First-principles data

Formula, Space group, Case, Functional, Result
SrGaN, "P21/m, monoclinic", spin polarisation off, r²SCAN, volume 19.1 Å^3/atom
TaBe (130), "Cmcm, orthorhombic", -, GGA-PBEsol, workfunction 4.75 eV
In24CrSi23O72, C2, -, r²SCAN, volume 13.4 Å^3/atom
CaMgAl, Imma, (121) surface, r²SCAN, workfunction 3.25 eV